Calculated properties

crystal & symmetry & case & theory & remark & result \\
\hline
Zn2Ca & P63/mmc & neutral missing zinc atom (VZn) (12-fold site), 36-atom supercell & HSE06 hybrid DFT & - & D(E) averaged from about 0.4 eV below to about 0.4 eV above EF 0.375 states/eV per atom \\
Cs2LiCdF6 & Fm-3m & - & GGA-PBEsol & - & ν_VRH 0.357; polycrystalline longitudinal elastic wave velocity vl 3.307 km s⁻¹; vt (polycrystal) 1.558 km s⁻¹; θD^el 206.6 K \\
YGe3(100) slab & Cmcm & 10.0-Å-thick slab & vdW-DF3-opt1 & - & D(E) averaged from about 0.2 eV below to about 0.2 eV above EF 0.639 states/eV per atom \\
La9ScSn2 & P4/mmm & neutral La vacancy (site 3 of 4), 24-atom cell, from the pure elements & r2SCAN meta-GGA & - & energy of formation 1.02 eV \\
L12 Cu3Au & - & cobalt on the gold site (CoAu), substitution level 1/8 & GAM & doubtful & total spin magnetic moment of the cell 1.766 μB \\
AlNb4C2As(11-20) slab & P-6m2 & 4.8-Å-thick slab & GGA-PBEsol & - & work function φ 3.95 eV \\
PbCuAsO4(010) slab & P-1 & 11.4-Å-thick slab & HSE06 hybrid DFT & - & ionization potential 6.39 eV \\
WAs2 & Cmc21 & - & MS-B86bl & doubtful: it includes the strain energy of another functional's geometry & enthalpy of formation -0.02 eV atom⁻¹ \\
C40 CrSi2 & - & vanadium on the silicon site, substitution level 1/18 & r2SCAN meta-GGA & - & total spin magnetic moment of the cell 1 μB; largest atomic spin magnetic moment 0.759 μB \\
NiSn2F6 & - & gallium on the nickel site (GaNi) in a sheet, substitution level 1/4 & HSE06 hybrid DFT & - & ionization potential 4.22 eV \\
InCs2Br5 & P4/mmm & - & PBEsol+D3 & - & bulk modulus K 15 GPa \\
Al4Ir2Mn & - & slab model of the (0001) surface, thickness t ≈ 13 Å (ordered-cell indices), Ga substitution at the outermost Al sites & r2SCAN+SOC & - & work function φ 4.49 eV \\